{"formula": "Ca5UN5 (calcium uranium nitride)", "sg": "C2/m", "xc": "r2SCAN+rVV10", "heat of formation [eV per atom]": -1.38}
{"formula": "LiCu2PSe4", "sg": "Pmn21", "xc": "hybrid DFT (HSE06)", "calculated direct gap Eg^dir [eV]": 1.97}